* AgPd2Pt (Pmmm), spin-orbit: if heavy: the Boltzmann equation for a metal (on r2SCAN's electron-phonon coupling, with PBEsol's spin-orbit correction) phonon-limited electrical resistivity at 300 K (r2SCAN, including any spin-orbit correction) 22.66 uOhm cm, intrinsic (phonon-limited) resistivity along the easy transport direction at 300 K 19.62 uOhm cm, maximum-to-minimum directional resistivity ratio 1.33, electron mean free path λ at 300 K (r2SCAN, with any SOC correction) 5.8 nm, electron Drude lifetime τ_D at T = 300 K from r2SCAN, with spin–orbit correction if any 11.3 fs, r2SCAN square-wire resistivity ρ (w = 8 nm, T = 300 K, any SOC correction included) 26.6 uOhm cm
* Ga2La (P6/mmm): DFT (r2SCAN) modulus of rigidity (G) 58 GPa, tensile modulus 137 GPa
* Er2TeO6 (P42/mnm), at: M: r2SCAN, harmonic lowest zone-center optical phonon frequency from r2SCAN (imaginary modes shown as negative) 59 cm⁻¹, ω_max(Γ) (r2SCAN, no LO-TO splitting) 767 cm⁻¹, lowest r2SCAN vibrational frequency among modes that double the unit cell (negative for an imaginary mode) -11 cm⁻¹, frequency of the most unstable phonon mode from r2SCAN (negative, or 0 if all modes are stable) -11 cm⁻¹, maximum phonon wavenumber at the r2SCAN level 767 cm⁻¹, lowest phonon frequency at the M point (r2SCAN, negative if imaginary) -11 cm⁻¹
* CoFe8O16Zn3 (Cm): r2SCAN+U net magnetic moment μ 0.00 Bohr magnetons per atom
* ilmenite-type LiAsO3 (R-3): hybrid DFT (HSE06) calculated smallest direct gap 6.23 eV, bandgap calculated with spin–orbit coupling (SOC) 6.01 eV, ρ_calc 4.53 g/cm3, energy relative to the most stable decomposition products -23 meV/atom; vs expt.: LiAsO3 (C2/c): density = 3.66 g/cm³ (single crystal, pycnometry)
* thortveitite-type indium digermanate (C2/m): hybrid DFT (HSE06) calculated smallest direct gap 3.86 eV; vs expt.: band gap = 4.43 eV
* Al2Te6Zn3 (C2): DFT (r2SCAN) net magnetic moment μ 0.00 Bohr magnetons per atom
* TiTe4 (P4/mcc): r2SCAN+rVV10 atomic volume 29.3 A^3/atom
* Mg2CdSeS2 (Cmc21): the Bethe-Salpeter equation (on r2SCAN's bands) S_1 exciton binding energy (BSE) 0.174 eV, ΔE_ST 15.4 meV, energy spacing from the lowest singlet exciton (S_1) to the first nondark one 0.000 meV, energy separation from S_1 to the first bright excitonic state 0.000 meV
* As2La3Te (C2/m), spin-orbit: if heavy: the Boltzmann equation for a metal (r2SCAN, scaled by Ziman's formula, with PBEsol's spin-orbit correction) Ziman resistivity ρ_e-ph at T = 77 K 4.57 uOhm cm
* S5Sc6 (C2/m): DFT (r2SCAN) ρ_ph(300 K) along the best-conducting direction (r2SCAN, SOC-corrected where applicable) 61.50 uOhm cm
* Al3AuNb2 (P4/mmm): DFT (r2SCAN) net transport spin polarization along the majority-spin direction 0.00 %, smallest principal value of the plasma frequency tensor 4.09 eV, largest principal plasma frequency 4.90 eV, bulk resistivity times mean free path, ρ_0λ 16.1 10⁻¹⁶ Ω m², product of bulk resistivity and mean free path along the most favourable axis 15.0 10⁻¹⁶ Ω m², resistivity–mean free path product along the least favorable axis 16.6 10⁻¹⁶ Ω m²
* Al5Pt3Th2 (Cmc2_1): DFT (r2SCAN) formation energy -1.03 eV/atom
* chalcopyrite lithium aluminum ditelluride: r2SCAN+rVV10 ρ_calc 4.03 g/cm3, energy relative to the most stable decomposition products -56 meV/atom, cohesive energy 3.41 eV/atom
* SrGe(PO4)2 (C2/m): DFT (r2SCAN) electron effective mass m* 0.66 m_0
* O7Si2V2 (P-1): r2SCAN+rVV10 atomic volume 10.7 A^3/atom
* arsenopyrite iron arsenide sulfide: r2SCAN+rVV10 net magnetic moment μ 0.00 Bohr magnetons per atom
* orthorhombic yttrium nickelate perovskite: DFT (r2SCAN) ρ_calc 6.19 g/cm3, energy relative to the most stable decomposition products -50 meV/atom, cohesive energy 5.98 eV/atom, DOS at E_F 0.11 per eV per atom
* SiSn2Te6 (C2/c): Boltzmann equation in r2SCAN+rVV10 fractional contribution of intermode tunnelling to κ_ph at T = 300 K from the phonon Boltzmann equation in r2SCAN 17.21 %, κ_ph anisotropy ratio (max/min, 300 K, r2SCAN-BTE) 1.55, minimum over directions of the lattice thermal conductivity κ_l at 300 K from r2SCAN Boltzmann transport 0.43 W/mK, mean relative phonon linewidth at 300 K (BTE, r2SCAN) 2.42 %, direction-averaged lattice contribution to the thermal conductivity at 300 K from Boltzmann transport theory at the r2SCAN level 0.52 W/mK
* BeEr6S5 (C2/m), (010) surface plane: DFT (r2SCAN) surface energy σ 1.11 J m-2
* BiO6ScSr2 (P2_1/c): hybrid DFT (HSE06) lattice contribution to the thermal conductivity at 300 K, maximum over all directions (Boltzmann transport, HSE06) 3.90 W/mK
* O3SrZn2 (Immm): HSE06 with spin-orbit coupling where it matters, at 300 K m*_DOS,h (HSE06) 3.23 m_0
* AgAlMg2S4 (I-42m): strained cells' levels (r2SCAN, without spin-orbit coupling) deformation potential Ξ of the conduction band 3.9 eV
* CN2OSr2 (R-3m): hybrid DFT (HSE06) calculated smallest direct gap 5.05 eV